Computed values

Formula & Symmetry & System & Functional & Quadrupole splitting ΔEQ of Ir [mm/s] & Principal component of the electric field gradient at the iridium site [×10²¹ V/m²] & Iridium electric field gradient (EFG) asymmetry parameter \\
\hline
Sr6IrBi2 & P-62m, no. 189 & 193Ir Mössbauer spectrum & r2SCAN+rVV10 & -0.28 & -1.83 & 0.00 \\
La2Rh4IrB4 & Fmmm, no. 69 & 193Ir Mössbauer spectrum & DFT (r2SCAN) & 3.51 & 20.2 & 0.91 \\
La2RuIrIn4 & Amm2, no. 38 & 193Ir Mössbauer spectrum & DFT (r2SCAN) & 5.96 & 38.6 & 0.10 \\
Sc2HfIr2 & P-3m1, no. 164 & 193Ir Mössbauer spectrum & DFT (r2SCAN) & -1.37 & -8.91 & 0.00 \\